According to HSE06-D3(BJ)//r2SCAN+rVV10, the reaction Al(THF)* + 3 F* → AlF3(THF)(g) at the added Al atom (originally bonded to 5 F) on α-AlF<sub>3</sub>(01-12) decorated with a single added AlF<sub>3</sub> unit (1.92 nm² slab cell) (remark: not checked against measurements; a state may be metastable) has a desorption energy of the etch product of 2.48 eV. According to r2SCAN+rVV10, the reaction Hf(NH3)2* + 4 F* → Hf vacancy + HfF4(NH3)2(g) at a top Hf atom (originally bonded to 6 F; already out on the surface, 6.3 Å from its lattice site) on fluorinated monoclinic HfO2(-111), with 18.3 F per nm² (in a rebuilt form of the surface, 1.31 nm² cell) (remark: not checked against measurements; the surface has many rebuilt forms, and lower ones may exist; the surface is metastable, as it has a lower form) has a desorption energy of the etch product of 3.74 eV.